Simulation summary

TiC (space group Fm-3m), Ag on Ti's site / r2SCAN meta-GGA / Ag Bader charge: 0.60 e / Ag magnetic moment: 0.0 μB / trace of the relaxation volume tensor: 3.3 Å^3 / shortest Ag-C interatomic distance: 2.23 Å
Ag atom inserted into amorphous TaN, largest interstitial voids as initial sites, relaxed, arithmetic mean over sites / r2SCAN meta-GGA (remark: a learned potential made the glass) / QB(Ag) at the TS of the lowest-Ea hop: -0.21 e / atoms-in-molecules (AIM) volume of Ag at the saddle of the easiest diffusion jump: 18.0 Å^3 / magnetic moment of Ag at the easiest hop's saddle: 0.0 μB / shortest interatomic distance to Ag at the saddle point of the minimum-barrier jump: 2.13 Å